First-principles data

LiNbO3-type LiTaO3, Au-for-Li substitution (AuLi) | r²SCAN with HSE06 band edges (remark: spin-orbit coupling matters here, and is left out; less sure for a partly filled d or f shell; an unsure finite-size correction; a charge may not be stable; the host's gap is unsure) | (3+/4+) CTL above the VBM: 1.83 eV | (3+/4+) CTL below the CBM: 3.61 eV